Compound; Case; Theory; Remark; Core-level C 1s binding energy (from the vacuum level of the adsorbate-free surface, calibrated to one measured line) [eV]
dried amorphous SiO2, with strained, exposed Si and 1.4 free OH per nm²; "C atom (in CH3O; bonded to 3 H and O) of reacted SiPh(OMe)3 (split into C8H11O2Si (on O) and CH3O (on Si)), coverage 0.69 per nm²"; PBEsol ΔSCF on r2SCAN+rVV10 geometries; "its lab check passed, but had no case like this; one small patch, and a learned potential made the glass; the surface is metastable, as it has a lower form; other products may be lower"; 291.49